Simulation summary

Calculations on gadolinium-doped Hf0.5Zr0.5O2 in the polar Pca2_1 phase, Gd on 6.25% of cation sites with compensating V_O on 1.56% of O sites ((001) film at +3% biaxial strain, one quasi-random Hf15Zr15Gd2O63 cell) with r2SCAN+rVV10 (remark: not checked against measurements) yield a mean static permittivity (at fixed strain) of 27.2, a static permittivity normal to the film (at fixed strain) of 28.8, a mean optical permittivity of 4.81, a static permittivity along the long axis a (at fixed strain) of 21.4, a static permittivity along b (at fixed strain) of 31.4 and a static permittivity along the polar axis c (at fixed strain) of 28.8.